Calculated properties

r²SCAN+rVV10 gives Gd-doped monoclinic Hf₀.₂₅Zr₀.₇₅O₂ (P21/c) with Gd on 6.25% of cation sites and charge-compensating vacancies on 1.56% of O sites (relaxed lattice parameters and positions (zero stress), one Zr₂₃Hf₇Gd₂O₆₃ SQS, no configurational averaging) (remark: not checked against measurements; 4f levels left out) a computed energy gap (counting any defect levels) of 4.14 eV.

HSE06 on r²SCAN+rVV10 geometries gives a 0°-aligned MgI₂ van der Waals bilayer with no lateral offset (AbC AbC) (bottom-up stacking notation, uppercase anions) (remark: not checked against measurements) a computed energy gap of 4.54 eV.

r²SCAN+rVV10 predicts that an antiparallel bilayer of WGe2N4 in AbBcBbA BaAcAaB stacking (bottom-up stacking notation, uppercase anions) (remark: not checked against measurements) has a computed energy gap of 1.31 eV.

DD-PBE0 on r²SCAN+rVV10 geometries predicts that BaTiO₃ (perovskite, 8 f.u. cell, 6 Sr in place of Ba, 6 Hf in place of Ti) (single SQS cell, no applied stress, Cc space group) (remark: not checked against measurements) has a computed energy gap of 4.89 eV.

DFT (PBEsol) gives GaN (wurtzite), Li content 16.7% and Ta content 16.7% of cation sites (relaxed lattice parameters and positions (zero stress), one Ga₃₂Li₈Ta₈N₄₈ SQS, no configurational averaging) (remark: the same calculation in HSE06 missed its lab check) a computed energy gap (counting any defect levels) of 0.47 eV.

rev-vdW-DF2 with spin-orbit coupling gives two-layer GaSe in parallel orientation (lower layer AbbA, upper layer BccB) (under +2% biaxial strain, stacking listed bottom to top, anions in uppercase) (remark: not checked against measurements) a computed energy gap of 0.95 eV.

HSE06 hybrid DFT predicts that P42/nmc tetragonal HfO₂, K on 6.25% of cation sites, compensating O vacancies on 4.69% of O sites (relaxed lattice parameters and positions (zero stress), one Hf₃₀K₂O₆₁ SQS, no configurational averaging) (remark: not checked against measurements; the tetragonal cell is distorted, and is tetragonal only on average) has a computed energy gap (counting any defect levels) of 6.04 eV.

r2SCAN meta-GGA predicts that tetragonal (P42/nmc) ZrO2 with Pr on 12.5% of the cation sites and compensating vacancies on 3.12% of the O sites (stress-free, one quasi-random Zr28Pr4O62 cell) (remark: not checked against measurements; 4f levels left out) has a computed energy gap (counting any defect levels) of 4.36 eV.

HSE06 on r²SCAN+rVV10 geometries gives AbC/AbC-stacked SnSSe over SnS₂ (Se, Sn and S planes from the bottom up) (stacking sequence read from the bottom up, capital letters denote anions, lattice-matched by strain) (remark: not checked against measurements) a computed energy gap of 1.50 eV.

r2SCAN meta-GGA predicts that vacancy-compensated Ho-doped ZrO₂ in the antipolar Pbca structure, 18.8% Ho on cation sites, 4.69% V_O on O sites (relaxed lattice parameters and positions (zero stress), one Zr₂₆Ho₆O₆₁ SQS, no configurational averaging) (remark: not checked against measurements; the antipolar phase is strongly distorted; a more distorted form of the stress-free antipolar phase is lower; 4f levels left out) has a computed energy gap (counting any defect levels) of 3.96 eV.

HSE06 on r²SCAN+rVV10 geometries predicts that α-PbO₂-type TiO₂ with 2 Y and 1 W both substituting for Ti per 16 formula units (energetically preferred among sampled configurations, mechanically free, P1 structure) (remark: not checked against measurements; the α-PbO2-type cell is partly reconstructed; the α-PbO2-type cell's phonons weren't tested) has a computed energy gap of 4.20 eV.

HSE06 on r²SCAN+rVV10 geometries gives ZnO (wurtzite), Li content 4.17% and Y content 4.17% of cation sites (no applied stress, one quasirandom Zn₄₄Li₂Y₂O₄₈ supercell, single-domain homogeneous reversal by way of the h-BN-type structure) a computed energy gap (at the transition state) of 2.70 eV.